Calculated properties

| formula | case | functional | remark | electron affinity (from the bulk band edge, mean of both faces) [eV] |
|---|---|---|---|---|
| substrate-free HfO2 film 6 cation layers thick, cut parallel to the (110) plane of the tetragonal P42/nmc crystal | Miller indices based on a 3.6 × 3.6 × 5.2 Å unit cell, each surface carrying 2 extra O in peroxide form per 26 Å² cell | one-shot HSE06 on r²SCAN+rVV10 orbitals and geometries | not checked against measurements; the k-mesh can miss a band edge | 2.85 |
| freestanding (010)-oriented monoclinic Hf0.5Zr0.5O2 (P21/c) thin film with a thickness of 6 cation layers | Hf/Zr alternating plane by plane, after adsorption of 2 HCl per side per 27 Å² cell | one-shot HSE06 on r²SCAN+rVV10 orbitals and geometries | not checked against measurements; sensitive to the arrangement of H; the k-mesh can miss a band edge | 3.76 |
| substrate-free ZrO2 film 6 cation layers thick, cut parallel to the (001) plane of the tetragonal P42/nmc crystal | Miller indices referred to a 3.6 × 3.6 × 5.2 Å cell, under -3% biaxial strain, clean surfaces | one-shot HSE06 on r²SCAN+rVV10 orbitals and geometries | not checked against measurements; the k-mesh can miss a band edge | 2.83 |